## monoclinic HfO2(001) after fluorination, with 7.6 F atoms/nm² in bridge sites, surface Hf atom (bonded to 5 O and 2 F, and to O of the adsorbate; 1.4 Å below the adsorbate-free surface's top heavy atom) beside adsorbed atomic O, adsorption density 0.95 nm⁻²
r²SCAN on r²SCAN+rVV10 geometries results
remark: one of several forms of this termination; the surface is metastable, as it has a lower form
ground-state partial charge on Hf from Bader analysis: 2.68 e
Bader charge of Hf with the core hole (hole charge included): 2.84 e

## zincblende Si0.5Ge0.5, pair made of a missing Ge atom and Si-site C, ordered alloy, total magnetic moment 1 μB for q = -1 and 0 μB for q = -2
HSE06 + one-dimensional multiphonon theory results
remark: the same atoms are lower as another defect; from an extrapolated curve; other routes probably dominate; such values missed their lab check badly, and real capture can be far faster
direct multiphonon hole capture cross-section at 300 K, charge state -2: 1.6e-20 cm²
direct multiphonon hole capture cross-section at 150 K, charge state -2: 4.9e-23 cm²
direct multiphonon hole capture cross-section at 450 K, charge state -2: 6.6e-19 cm²
hole trapping coefficient at 300 K via direct multiphonon emission, trap charge state -2 prior to capture: 2.7e-13 cm³/s
apparent activation energy Eσ for hole capture at charge -2, from the cross-section near 300 K: 0.24 eV

## α-quartz silica (space group P3221), pair made of Si-site Mg and O-site C, energetically preferred configuration in each charge state
r2SCAN results
remark: the spin is unsure; depends on the cell's size; its two charges lie on unlike sites or axes; not checked against measurements
pressure derivative of the (0/-1) level position above the valence-band maximum: 53 meV/GPa
pressure derivative of the (0/-1) level depth below the conduction-band minimum: 40 meV/GPa

## C_O+H near the a-SiO2/a-InGaZnO4 interface (model 2), 6.6 Å into the a-InGaZnO4 from interface 1
HSE06 results
remark: one site in one model; the defect moves or rebonds away from this site; its depth differs with its charge; this method missed its lab check
isotropic C-13 hyperfine coupling of the atom with the largest spin density, charge state +4: 168.1 MHz

## reaction Mo(CH2CHCH2)Cp(CO)2* → Mo(CH2CHCH2)Cp(CO)* + CO* on Mo(321) precovered with 10.8 H per nm², surface cell area 1.67 nm²
optB88-vdW//rev-vdW-DF2 results
remark: the same calculation in rev-vdW-DF2 missed its lab check on clean surfaces' barriers; the saddle has no imaginary mode on a rigid slab
saddle-point energy with respect to the gaseous reactant: -2.22 eV
change in apparent activation energy relative to the clean surface, both measured from the gas phase: 2.50 eV

## Si loss from SiOCH(CH3)2* to give CH3CH(CH3)O* and Si* on Si/Ti-terminated Ti5Si3(0001)
optB88-vdW//rev-vdW-DF2 results
remark: not checked against measurements; the program warned about an electronic state
reaction energy with each species adsorbed separately: -1.29 eV

## otherwise H-covered Si(001)-(2×1) with SB steps (nonrebonded), reaction SbH3(g) → SbH2* + H* (dissociative adsorption) at two neighbouring atoms of a step's edge (bare Si and bare Si), 4.73 nm² surface cell
HSE06-D3(BJ)//r²SCAN+rVV10 results
remark: not checked against measurements; a structure isn't fully relaxed; its electronic state is in doubt
energy of adsorption before reaction, with negative values for bound states: -0.57 eV

## wz-ZnO:Li,Al with 4.17% Li and 4.17% Al as percentages of all cation sites, stress-free, single Zn44Li2Al2O48 special quasirandom structure, collective polarization reversal through the hexagonal-BN-like intermediate
r²SCAN+rVV10 results
remark: not checked against measurements
ΔEsw (switching barrier): 96.8 meV per formula unit
reaction energy of polarization switching, E_final − E_initial, without dopant rearrangement: -1.1 meV per formula unit
half of the polarisation reversal 2P_s along the c-axis: 85.8 μC/cm2

## interstitial H near the Si3N4/GaN interfaces on both polar faces, 1.0 Å into amorphous Si3N4 from interface 1 (Ga face, (0001), of GaN against Si3N4), bonded to 1 N at charge +1 and to 1 Si at charge -1, EF at the GaN VBM, vs. H2 molecules
HISS results
remark: one site in one model; the defect moves or rebonds away from this site; not checked against measurements
formation energy for a defect charge of 0: 1.89 eV
formation energy for a defect charge of -1: 3.62 eV

## 2H-tungsten diselenide, pair made of Se-site P and Se-site Cl, 2H polytype, at the measured lattice, charge 0, C3v symmetry, atom: the defect's P, with 3 W as neighbours
r2SCAN results
maximum eigenvalue of the atom's 3×3 on-site Hessian block (all other atoms frozen): 15.1 eV/Å²
on-site IFC (intermediate axis, other atoms fixed): 12.5 eV/Å²
minimum principal value of the onsite force-constant tensor Φii (all other atoms clamped): 12.2 eV/Å²

## Ga diffusion along the Σ7 (21-30)[0001] symmetric tilt grain boundary in hcp Ru
r2SCAN results
remark: this method missed its lab check; may depend on the cell's width
diffusion barrier of the Ga_RuV_Ru pair along [0001]: 1.94 eV
diffusion barrier of the Ga interstitial or interstitialcy along [0001]: 1.05 eV
diffusion barrier of the Ga interstitial or interstitialcy along [4-510]: 3.31 eV

## SiHI2 at Si-terminated WSi2(112) (tetragonal polymorph) precovered by 6.4 CH per nm², surface cell area 1.24 nm²
r²SCAN+rVV10//rev-vdW-DF2 results
remark: the same calculation in rev-vdW-DF2 missed its lab check on clean surfaces; the surface itself rearranges; the layer rearranges into a higher form than its reference, and a lower one may exist; an adsorbed state may be short-lived
shift in adsorption energy vs. the clean surface (positive if weaker): 0.50 eV

## non-crystalline Ga-Zn oxide of metal composition Ga:Zn = 5:1, Ga atom (bonded to 5 O; 3.08 Å from the defect) at interstitial H (charge -1; as H on metal; nearest metals Zn at 1.7 Å, Ga at 1.7 Å, Zn at 2.8 Å, Ga at 3.1 Å and Ga at 3.1 Å)
LAK on r²SCAN geometries results
remark: such values missed their lab check; a learned potential made the glass; usually not the lowest form at this charge
⁷¹Ga quadrupole coupling constant (C_Q): -17.9 MHz

## cubic boron arsenide (space group F-43m), B-site Cr, energetically preferred configuration in each charge state
HSE06 results
remark: not checked against measurements
ε(0/-1) − E_VBM at ΔV/V = -1.5% (hydrostatic): 1.142 eV
ε(0/-1) − E_VBM at ΔV/V = +1.5% (hydrostatic): 1.115 eV
defect level (0/-1) above Ev with -2% biaxial strain in the (001) plane, in the energetically preferred orientation: 1.124 eV
defect level (0/-1) above Ev with +2% biaxial strain in the (001) plane, in the energetically preferred orientation: 0.883 eV
CTL (0/-1) from the valence band edge at -1% strain, [110] uniaxial loading, most favourable orientation: 1.062 eV
CTL (0/-1) from the valence band edge at +1% strain, [110] uniaxial loading, most favourable orientation: 1.129 eV

## OH-terminated α-Al2O3(0001) with 15.3 bridging OH nm⁻², band of the rock of CH3 bonded to N (mixed with the antisymmetric deformation of CH3 bonded to N; the highest in wavenumber of 3 such; one mode per cell) at the reacting site before the step O-H* + O-SiMe2(NMe2)* → (O)2SiMe2* + HNMe2 (earlier: SiMe2(NMe2)2 binds at O-H and loses NMe2 as HNMe2), cell area 1.4 nm²
rev-vdW-DF2 results
remark: not checked against measurements
IR intensity per cell from the dynamic dipole normal to the surface: 4.4 km/mol

## reaction Rh(acac)(cod)* → Rh(acac)* + cod* on Rh(211) precovered with 11.2 H per nm², 1.78 nm² cell, acac: acetylacetonate, cod: 1,5-cyclooctadiene
harmonic transition-state theory on r²SCAN+rVV10//rev-vdW-DF2 results
remark: the same calculation in rev-vdW-DF2 missed its lab check on clean surfaces' barriers; a lower path may have been missed; only an estimate, as no saddle converged; the slab's lower magnetic state isn't used; may be too fast, as any rise to the separated fragments isn't counted
base-10 logarithm of the forward reaction rate constant in s⁻¹ at 200 °C: -1.1
base-10 logarithm of the forward reaction rate constant in s⁻¹ at 300 °C: 1.3
base-10 logarithm of the forward reaction rate constant in s⁻¹ at 400 °C: 3.1
log10 of the reactive sticking coefficient at 300 °C, neglecting site blocking by the layer: 0.0

## perovskite CaTiO3:Na,Ta (1 Na_Ca + 1 Ta_Ti per 8 f.u.), one SQS supercell, lattice and ions fully relaxed
PBEsol results
remark: not checked against measurements; the perovskite cell's tilts and polarity may come from its cation order
total energy minus the combined energy of 0.875 CaTiO3 and 0.125 NaTaO3, each in the perovskite structure: 24.9 meV per formula unit

## 4H-SiC (space group P63mc), As on Si's site next to interstitial H, on the hexagonal site of Si, net spin 0 μB at charge +2 and 1 μB at charge +1, in a metastable form at charge +1
HISS results
remark: one charge is never the lowest (negative U); the pair isn't bound at some charges; such values missed their lab check
energy released on relaxing charge state +2 from the equilibrium geometry of charge state +1 to its own: 2.99 eV

## amorphous mixed oxide of indium, gallium and zinc in the atomic proportions 2:1:3, O atom (neighbours Zn at 2.00 Å (which has 4 O), In at 2.12 Å (5 O), In at 2.20 Å (4 O), Zn at 2.27 Å (5 O); 2.88 Å from the defect) at an O vacancy (charge 0; the missing O was bonded to 3 In and 1 Zn; nearest metals Zn at 1.9 Å, In at 1.9 Å, In at 2.1 Å, In at 2.3 Å and Ga at 3.3 Å), broadened by 1 eV, energy scale aligned to the experimental peak of ZnO
r²SCAN with a full core hole results
remark: such values missed their lab check; a learned potential made the glass
O K-edge onset energy (σ = 0.25 Mb): 530.68 eV
spectral centroid Ec of the oxygen K-edge absorption in the range 528 to 548 eV: 538.15 eV
oxygen K-edge absorption peak energy (1st of 5 peaks): 531.7 eV
energy of the 2nd of 5 peaks in the O K-edge XANES: 533.9 eV
energy position of peak 3 of 5 in the O K-edge absorption spectrum: 537.2 eV
energy of the 4th of 5 peaks in the oxygen K-edge X-ray absorption spectrum: 539.2 eV

## ordered Hf0.5Zr0.5O2 (space group Pc), pair made of Zr-site La and O-site C, polar orthorhombic phase, Hf and Zr in alternate (001) planes, charge 0, at a 3-fold site of O, C1 symmetry, atom: the defect's C, with 1 O, 1 Hf, 2 Zr and 1 La as neighbours
r2SCAN results
maximum eigenvalue of the atom's 3×3 on-site Hessian block (all other atoms frozen): 26.5 eV/Å²
on-site IFC (intermediate axis, other atoms fixed): 22.8 eV/Å²
minimum principal value of the onsite force-constant tensor Φii (all other atoms clamped): 7.00 eV/Å²

## the aqueous cleavage of the Si-C bond of Si(OH)3-CH3 (a cluster model of a low-k organosilicate) by HF2⁻, 1 further explicit water, etchant at 1 mol/L, associative path
DLPNO-CCSD(T)/CBS//B3LYP-D4 plus ωB97M-V/SMD solvation results
remark: this method missed its lab check; with so few waters the separated reactants lie too high, so the etchant seems too reactive
complexation free energy at 25 °C (reactant complex minus separated reactants): 8.8 kJ/mol
Gibbs energy of activation Δ‡G for TS1 measured from the isolated reactants (formation of the Si-F bond, 25 °C): 57.2 kJ/mol
Gibbs free energy of the intermediate (adduct) relative to the separated reactants at 25 °C: 39.8 kJ/mol
Gibbs free energy change ΔG on going from the separated reactants to the second TS (Si–C scission and hydrogen transfer) at 25 °C: 152.3 kJ/mol
ΔGPC relative to isolated reactants (T = 25 °C): -85.0 kJ/mol

## m-zirconia, pair made of Zr-site Ti and Zr-site Ca, charge -1, spin 1/2, about C1 symmetry, nucleus: Zr with 7 O at 1.99 to 2.35 Å, 2.19 Å from the atom with the most spin
DD-PBE0 on HSE06 geometries results
remark: this charge is never the stable one; the isotropic part lacks core polarization
axial hyperfine parameter b of ⁹¹Zr (defined by A∥ = a + 2b): -0.60 MHz

## Ge(100)-(2×1) with one OH and one H coadsorbed on each dimer in a non-alternating arrangement along the row, C atom (in C2H6Al; bonded to 3 H and Al; one of 2 alike) of the adsorbed product of the step O-H* + AlMe3 → O-AlMe2* + CH4, adsorption density 0.78 nm⁻²
r²SCAN ΔSCF on r²SCAN+rVV10 geometries results
remark: its lab check passed, but had no case like this; the product may have lower forms
BE(C 1s) relative to E_vac of the surface prior to adsorption (single-line experimental calibration): 287.73 eV

## reaction TiCpCl* → TiCl* + (Cp)* on Si/Ti-terminated C54-TiSi2(131) (axes a < b < c)
optB88-vdW//rev-vdW-DF2 results
remark: this method puts whole depositions too far uphill
reaction energy with each species adsorbed separately: 0.83 eV